1. Nd2Ni2Sn in Immm, (001) surface, no spin: r2SCAN E_surf 1.06 J m-2